formula	space group	system	functional	remark	result
Sn7Ge2Si7	P2	neutral Sn vacancy (site 1 of 5), 32-atom cell	PBEsol	doubtful: a label or description may not fit the structure that was computed	density of states N(E) averaged over approximately EF ± 0.4 eV 0.197 states/eV per atom
HfPo (11-20) surface	P6₃/mmc	7.4-Å-thick slab	r2SCAN	-	density of states N(E) averaged over approximately EF ± 0.4 eV 0.505 states/eV per atom
Mo₃VSe₃Te₅	P3m1	neutral Se vacancy (Vac_Se) (site 1 of 3), supercell size: 36 atoms	HSE06	-	density of states N(E) averaged over approximately EF ± 0.4 eV 0.044 states/eV per atom; spin polarization ratio near the Fermi energy 59.05 %; total spin magnetic moment of the cell 5 Bohr magnetons; largest local magnetic moment (spin contribution) 2.035 Bohr magnetons
ScZrS	P4/nmm	Mo substituting for Sc (Mo_Sc), site fraction 1/8	r2SCAN	-	density of states N(E) averaged over approximately EF ± 0.4 eV 0.753 states/eV per atom
L12 TaRh3	Pm-3m	Sr substituting for Ta, 1 in 8	HSE06	-	density of states N(E) averaged over approximately EF ± 0.4 eV 0.405 states/eV per atom
CaMg₂Zn₉	C2/m	-	HSE06	-	density of states N(E) averaged over approximately EF ± 0.4 eV 0.239 states/eV per atom
TiCoAl	I4mm	Nb substituting for Ti, 1 in 9	PBEsol	-	density of states N(E) averaged over approximately EF ± 0.4 eV 0.928 states/eV per atom
Ti₆ZnTe₂	P-62m	neutral Zn-on-Ti antisite (Zn_Ti) (11-fold site), supercell size: 27 atoms	HSE06	-	density of states N(E) averaged over approximately EF ± 0.4 eV 0.434 states/eV per atom
skutterudite SrRu₄Sb₁₂	-	Bi substituting for Sb (Bi_Sb), site fraction 1/24	SCAN+rVV10	-	density of states N(E) averaged over approximately EF ± 0.4 eV 0.624 states/eV per atom
Ta₂W₃Mo₃	Pmm2	neutral W-on-Ta antisite (W_Ta) (next to 4 Mo, 4 Ta and 6 W), supercell size: 32 atoms	r2SCAN+D3(BJ)-ATM	-	density of states N(E) averaged over approximately EF ± 0.4 eV 0.428 states/eV per atom
HfCu₂	P6/mmm	Ag substituting for Cu (Ag_Cu), site fraction 1/24	PBEsol	-	density of states N(E) averaged over approximately EF ± 0.4 eV 0.534 states/eV per atom
Ca₂PdZn₇	C222	Sr substituting for Ca (Sr_Ca), site fraction 1/6	HSE06	doubtful	density of states N(E) averaged over approximately EF ± 0.4 eV 0.335 states/eV per atom